DFT results

tetragonal (P42/nmc) HfO2 with La on 3.12% of the cation sites, Y on 3.12% of the cation sites and compensating vacancies on 1.56% of the O sites, stress-free, one quasi-random Hf30LaYO63 cell by HSE06 (remark: not checked against measurements; the tetragonal cell is distorted, and is tetragonal only on average) => calculated E_g (counting any defect levels) 5.88 eV
halite-structured AlN with a cation-site Ca occupancy of 12.5% and compensating nitrogen vacancies making up 4.17% of the N sublattice, relaxed lattice parameters and positions (zero stress), one Al42Ca6N46 SQS, no configurational averaging by r2SCAN (remark: the same calculation in HSE06 missed its lab check) => calculated E_g (counting any defect levels) 2.11 eV
Y-doped wurtzite AlN with Y on 33.3% of cation sites, Al32Y16N48 SQS (one configuration), (0001) film strained biaxially by +3%, homogeneous +P to -P or reverse switching through the layered hexagonal structure by HSE06 on r2SCAN+rVV10 geometries => calculated E_g (at the transition state) 2.50 eV
(Sc, W)-codoped t-ZrO2 (P42/nmc) with dopants on 12.5% and 6.25% of cation sites, respectively, relaxed lattice parameters and positions (zero stress), one Zr26Sc4W2O64 SQS, no configurational averaging by HSE06 (remark: not checked against measurements; the tetragonal cell is distorted, and is tetragonal only on average) => calculated E_g (counting any defect levels) 4.55 eV
(Zn, Si)-codoped w-Al0.67Sc0.33N with Zn on 4.17% and Si on 4.17% of cation sites, zero pressure, single Al28Sc16Si2Zn2N48 SQS realization, uniform (no nucleation or domain walls) switching through the layered hexagonal structure by HSE06 on r2SCAN+rVV10 geometries => calculated E_g (at the transition state) 2.92 eV
bilayer of GaSe-type GaInSe2 (Se-In-Ga-Se from the bottom) on SnSe2 in AbC BaaB stacking, stacking listed bottom to top, anions in uppercase, layers strained to a common in-plane lattice constant by rev-vdW-DF2 with spin-orbit coupling (remark: not checked against measurements) => calculated E_g 0.51 eV
layered hexagonal (held flat) AlN with Ca on 8.33% of the cation sites and Hf on 8.33% of the cation sites, clamped to the wurtzite phase's (0001) plane at +2% biaxial strain, one quasi-random Al40Ca4Hf4N48 cell by LDA (remark: the same calculation in HSE06 missed its lab check) => calculated E_g (counting any defect levels) 1.71 eV
zinc blende AlN with Zn on 8.33% of the cation sites and Sn on 8.33% of the cation sites, stress-free, one quasi-random Al40Zn4Sn4N48 cell by LDA (remark: the same calculation in HSE06 missed its lab check) => calculated E_g (counting any defect levels) 1.97 eV
Mg,W-codoped polar orthorhombic HfO2 (Pca2₁) with 6.25% Mg and 6.25% W on the cation sites, zero external stress, one special quasi-random Hf28Mg2W2O64 cell, domain-wall-free switching with interchange of the spacer and polar layers by HSE06 on r2SCAN+rVV10 geometries => calculated E_g (at the transition state) 4.27 eV
HfO2 (Pbcn, SG 60) with praseodymium at 6.25% of cation sites, charge neutrality being kept by oxygen vacancies at 1.56% of oxygen sites, relaxed lattice parameters and positions (zero stress), one Hf30Pr2O63 SQS, no configurational averaging by HSE06 on r2SCAN+rVV10 geometries (remark: not checked against measurements; 4f levels left out) => calculated E_g (counting any defect levels) 4.91 eV
antipolar orthorhombic (Pbca) ZrO2, clamped to the polar phase's (011) plane at -1% biaxial strain, in its own lowest orientation by LDA (remark: not checked against measurements) => calculated E_g 3.84 eV
perovskite SrZrO3 with 1 Mg for Zr and 2 La for Sr in 8 formula units, lowest arrangement found, stress-free, space group P1 by HSE06 on r2SCAN+rVV10 geometries (remark: not checked against measurements) => calculated E_g 5.29 eV
Ca,Ta-codoped polar orthorhombic ZrO2 (Pca2₁) with 6.25% Ca and 12.5% Ta on the cation sites, zero external stress, one special quasi-random Zr26Ta4Ca2O64 cell, domain-wall-free switching with interchange of the spacer and polar layers by HSE06 on r2SCAN+rVV10 geometries (remark: the band's highest image may be no saddle; another path to the same state is lower) => calculated E_g (at the transition state) 5.44 eV
Sc-doped antipolar orthorhombic Pbca Hf0.75Zr0.25O2 with 12.5% Sc on the cation sites and 3.12% charge-compensating O vacancies on the O sites, relaxed lattice parameters and positions (zero stress), one Hf21Zr7Sc4O62 SQS, no configurational averaging by HSE06 on r2SCAN+rVV10 geometries (remark: not checked against measurements) => calculated E_g (counting any defect levels) 5.25 eV
tetragonal (P42/nmc) ZrO2 with Y on 12.5% of the cation sites and compensating vacancies on 3.12% of the O sites, clamped to the polar phase's (001) plane at -2% biaxial strain, in its own lowest orientation, one quasi-random Zr28Y4O62 cell by PBEsol (remark: not checked against measurements) => calculated E_g (counting any defect levels) 3.85 eV
H-WTe2 (one layer) over a polar α-In2Se3-prototype Ga2S3 monolayer, 1×1 on 1×1 cells, the polar layer strained to fit, the polar layer's dipole towards H-WTe2, which lies on its fourfold side by rev-vdW-DF2 (remark: not checked against measurements) => calculated E_g 1.14 eV
BaZrO3 in the perovskite structure with 1 Y and 1 F substituting for Zr and O, respectively, per 8 f.u., most stable ordering identified (Cm), optimized at zero stress by HSE06 on r2SCAN+rVV10 geometries (remark: not checked against measurements) => calculated E_g 4.73 eV
Al,Ta-codoped polar orthorhombic ZrO2 (Pca2₁) with 6.25% Al and 6.25% Ta on the cation sites, (001) film with ε_xx = ε_yy = 0% in the film plane, one Zr28Al2Ta2O64 SQS supercell, homogeneous reversal, former spacer layers carrying the polarization afterwards and former polar layers acting as spacers by HSE06 on r2SCAN+rVV10 geometries => calculated E_g (at the transition state) 5.29 eV
zincblende BeO with 16.7% Mg cation substitution, relaxed lattice parameters and positions (zero stress), one Be40Mg8O48 SQS, no configurational averaging by HSE06 on r2SCAN+rVV10 geometries (remark: this method missed its lab check) => calculated E_g (counting any defect levels) 7.98 eV
monoclinic HfO2 of space group P21/c doped with Al at a 3.12% cation-site fraction and H at a 1.56% anion-site fraction, relaxed lattice parameters and positions (zero stress), one Hf31AlO63H SQS, no configurational averaging by HSE06 (remark: not checked against measurements) => calculated E_g (counting any defect levels) 5.65 eV
polar orthorhombic (Pca21) Hf0.25Zr0.75O2 with Al on 6.25% of the cation sites and compensating vacancies on 1.56% of the O sites, stress-free, one quasi-random Zr23Hf7Al2O63 cell, lowest unconstrained path found for polarization reversal in 32 formula units by HSE06 on r2SCAN+rVV10 geometries => calculated E_g (at the transition state) 5.14 eV
La,V-codoped polar orthorhombic HfO2 (Pca2₁) with 3.12% La and 3.12% V on the cation sites, zero external stress, one special quasi-random Hf30LaVO64 cell, domain-wall-free switching with interchange of the spacer and polar layers by HSE06 on r2SCAN+rVV10 geometries (remark: another path to the same state is lower) => calculated E_g (at the transition state) 3.49 eV
non-polar orthorhombic (Pbcn) Hf0.5Zr0.5O2 with S on 1.56% of the anion sites, relaxed lattice parameters and positions (zero stress), one Hf16Zr16O63S SQS, no configurational averaging by HSE06 on r2SCAN+rVV10 geometries (remark: not checked against measurements) => calculated E_g (counting any defect levels) 5.20 eV
w-Zn0.67Mg0.33O with 2.08% S on the anion sublattice, stress-free, single Zn32Mg16O47S special quasirandom structure, lowest-barrier path found without constraints for polarization reversal in 48 formula units by HSE06 on r2SCAN+rVV10 geometries => calculated E_g (at the transition state) 3.21 eV